According to r²SCAN, Zr4PdZn3 [P4/mmm] has an unscreened Drude plasma frequency ħω_p of 2.84 eV, an unscreened plasma energy (minimum over polarisation directions) of 2.04 eV, an energy of the lowest plasmon mode of 14.99 eV, a solar absorptivity of the opaque material of 42 %, a visible transmittance T<sub>vis</sub> at a film thickness of 10 nm of 22 % and a width of the photon-energy range with hyperbolic dispersion of 0.00 eV.
According to r²SCAN, LaPt<sub>2</sub>Sn [P6<sub>3</sub>/mmc] has an unscreened Drude plasma frequency ħω_p of 5.29 eV, an unscreened plasma energy (minimum over polarisation directions) of 4.36 eV, an energy of the lowest plasmon mode of 12.56 eV, a plasmonic figure of merit −ε′/ε″ at 633 nm of 0.24, a solar absorptivity of the opaque material of 43 % and a visible transmittance T<sub>vis</sub> at a film thickness of 10 nm of 46 %.